First-principles data

BeGaAsTe (Pna21) by r2SCAN+rVV10 -> formation energy -0.40 eV per atom
NaVO2 (R-3m, rhombohedral) by HSE06 -> calculated least direct gap 3.01 eV
SrMgNiH4 (P213, cubic) by r2SCAN -> density 3.57 g/cm³, energy above competing phases -55 meV/atom, cohesive energy 3.00 eV/atom
Ba3CaCe4As8 (R-3m, rhombohedral), temperature: 300 by Boltzmann equation in PET-OMat, on a structure that the potential relaxed and DFT didn't -> mean lattice thermal conductivity at 300 K by the Boltzmann equation in a learned potential 3.48 W/(m K), lattice thermal conductivity in its best direction at 300 K by the Boltzmann equation in a learned potential 4.29 W/(m K), lattice thermal conductivity in its worst direction at 300 K by the Boltzmann equation in a learned potential 3.07 W/(m K), ratio of the best direction's lattice thermal conductivity to the worst's at 300 K by the Boltzmann equation in a learned potential 1.40, mean lattice thermal conductivity with one isotope of each element at 300 K by the Boltzmann equation in a learned potential 3.49 W/(m K), mean width of the phonons, as a share of their frequency, at 300 K by the Boltzmann equation in a learned potential 1.08 %
Li2Ba4SrGa2P4H2S2 (Pc, monoclinic) by r2SCAN -> volume 24.4 Å³ per atom
chalcopyrite copper gallium ditelluride, temperature: 600, bands: hse06, carriers: electrons, doping: 19 by phonons at Γ and the response to a field (r2SCAN) -> static permittivity, as AMSET was given it 13.5, polar phonon's effective energy 25 meV
GaCrF6 (P312) by r2SCAN+U (remark: the magnetic order is undecided) -> net magnetic moment 0.38 μB per atom
Ac2CuSbTe5 (Pnma, orthorhombic) by r2SCAN -> net magnetic moment 0.00 μB per atom
DyZnGa (P63mc, hexagonal) by r2SCAN -> density 8.35 g/cm³, energy above competing phases -64 meV/atom, states at Fermi level 0.12 per eV per atom
ZrCu(102) surface (P4/nmm, tetragonal) by r2SCAN -> work function 3.96 eV
Sc4MgPdAu9 (I4) by r2SCAN -> shear modulus 44 GPa, Young's modulus 118 GPa
Li4MoO5 (P-1, triclinic) by HSE06 -> strength of the strongest infrared line in HSE06 785 km/mol per formula unit, strength per volume of all the infrared lines in HSE06 96.60 km/mol per Å³, share of the strongest infrared line in the strength of all, in HSE06 9 %, highest vibration at Γ, without the longitudinal shift, in HSE06 852 cm⁻¹
Ba2BiO4 (I4/mmm) by r2SCAN -> net magnetic moment 0.00 μB per atom
Bi2CdS4(0001) surface (R-3m, rhombohedral) by r2SCAN+D4 -> surface energy 0.12 J/m²
Ti3O5 (Cc) by r2SCAN+U -> net magnetic moment 0.00 μB per atom
Re2AlB2 (Cmmm, orthorhombic) by Meep, on r2SCAN+rVV10 -> contrast of the mask's dense lines 98.1 %, mask's difference in best focus between two pitches 6.5 nm